DFT results

crystal & system & functional & remark & quadrupole coupling C_Q of ¹¹⁵In [MHz] \\
\hline
InGaZnO4 in a low-density amorphous state at 4.75 g/cm³ & In atom (bonded to 4 O at 2.02 to 2.10 Å), undefected host, quenched structure no. 2 & HSE06 on r2SCAN geometries & such values missed their lab check, which had only other elements; a learned potential made the glass & -286 \\